First-principles data

According to PET-MAD-S 1.6+D3(BJ) (machine-learned potential), GaZn<sub>3</sub>ScO<sub>6</sub> (R3m, No. 160) (remark: without LO-TO splitting) has a highest zone-center phonon of 667 cm-1.
At the r2SCAN+D3(BJ)-ATM level, Hf<sub>2</sub>S<sub>3</sub>Se (Pm, No. 6) (ε<sub>biax</sub> = -1.5% in the (100) plane) shows a theoretical band gap of 0.9 eV.
According to HSE06, Cu3Au-type Ir<sub>3</sub>Ti (ε<sub>biax</sub> = -2% in the (111) plane) has a theoretical band gap of 0.0 eV.
According to PBEsol, Be<sub>3</sub>CdSTe<sub>3</sub> (R3m, No. 160) has an elastic Debye temperature of 287.4 K.
According to r²SCAN, Nb<sub>2</sub>YGe<sub>2</sub> (I4/mmm, No. 139) (in the YV<sub>2</sub>Ge<sub>2</sub> lattice) (remark: doubtful) has a Drude plasma energy (along c) of 3.235 eV.
According to HSE06, CuCa (Cmcm, No. 63) has a volume of 25 Å³/atom.
According to r²SCAN, rhombohedral lanthanum ferrite (-1% axial strain in the [0001] direction) (remark: doubtful: the average over energy may be far from the value at the Fermi level itself, and can even change the other way) has a density of states within about 0.2 eV of the Fermi level of 0.191 states/eV per atom.
At the PBEsol level, VAlGaInAs<sub>4</sub> (Pm, No. 6) shows a magnetic moment of 0.2 μB/atom.
According to PET-MAD-S 1.6 (machine-learned potential), VMgGe (P4/nmm, No. 129) (under 6 GPa pressure) has a volume of 16 Å³/atom.
At the HSE06 level, ScInZr2N4 (Cmmm) shows a volume of 12 Å³/atom.
According to vdW-DF2, MgCu2Zn4 (I4/mmm) has a density of states within about 0.2 eV of the Fermi level of 0.326 states/eV per atom.
According to r²SCAN, AgAlS<sub>2</sub> (silver aluminum sulfide) (P-4m2, No. 115) has a highest zone-centre vibration of the computed cell of 468.5 cm⁻¹.
At the HSE06+BSE level, MgIn2O4 (Cmcm) shows a refractive index at 589 nm with excitons of 2.181.
At the r²SCAN level, Ba3Be3AsP2H3 (R3) shows a formation energy of -0.8 eV/atom.
At the r²SCAN level, SbGaS<sub>3</sub> (R3c, No. 161) shows a volume of 23 Å³/atom.
According to LDA, Hg<sub>2</sub>Zn<sub>2</sub>MgTe<sub>5</sub> (Imm2, No. 44) has a hole mass (harmonic mean over directions) of 0.118 m_e.
According to SG4, HgMgS<sub>2</sub> (C2/m, No. 12) has a shear modulus (Hill average) of 15.79 GPa, a Young's modulus (Hill average) of 40.81 GPa, a Poisson's ratio (Hill average) of 0.293, a longitudinal speed of sound in a polycrystal of 3.092 km/s and a transverse speed of sound in a polycrystal of 1.674 km/s.
At the r²SCAN level, antiperovskite Ca3SnO (Pm-3m) (remark: without LO-TO splitting) shows a highest zone-center phonon of 297 cm-1.
According to HSE06, Cu2GeSe3 (Cmc21) has a theoretical band gap of 0.8 eV. Experimentally, Cu2GeSe3 (Imm2) has a band gap of 0.78 eV (direct).
At the HSE06 level, Mo<sub>5</sub>NbTa<sub>2</sub> (C2/m, No. 12) shows a volume of 16 Å³/atom.
According to r²SCAN, CsHF (C2/m) (+0.75% uniaxial strain along [100]) has a volume of 24 Å³/atom.
According to HISS, VNb<sub>2</sub>HfC<sub>4</sub> (P4/mmm, No. 123) has a density of states within about 0.2 eV of the Fermi level of 0.354 states/eV per atom.
According to BLYP, TiIr2In (I4/mmm) has a density of states within about 0.2 eV of the Fermi level of 0.319 states/eV per atom and a mean Fermi velocity of 6.326 10⁵ m/s.
At the rVV10 level, PdSiS<sub>3</sub> (C2/m, No. 12) (remark: without LO-TO splitting) shows a highest zone-center phonon of 534 cm-1.
At the PBEsol level, GaInLi<sub>2</sub>Te<sub>4</sub> (I-42m, No. 121) shows a bulk modulus of 29 GPa.
According to HSE06+D3(BJ), Te<sub>4</sub>Sb<sub>3</sub>AsI<sub>4</sub> (Cm, No. 8) has a theoretical smallest direct gap of 1.234 eV.
According to HSE06, TaWV<sub>2</sub>P<sub>4</sub> (Fmm2) has a volume of 14 Å³/atom.
According to PBEsol, InAu<sub>2</sub>Ta<sub>2</sub> (I4/mmm, No. 139) has a volume of 18 Å³/atom.
At the SG4 level, KGeH3 (P21/m) shows an elastic Debye temperature of 241.2 K.
At the evGW0@PBEsol level, CsRbCd2P2 (P4mm) shows a theoretical smallest direct gap of 1.161 eV.
At the r²SCAN level, Al<sub>2</sub>Cu<sub>3</sub>Ru (Cmmm, No. 65) (in the NiCu<sub>3</sub>Al<sub>2</sub> lattice) (remark: without LO-TO splitting) shows a highest zone-center phonon of 372 cm-1.
At the r²SCAN level, In2Y6Ga3Si (I4mm) shows a theoretical band gap of 0.0 eV.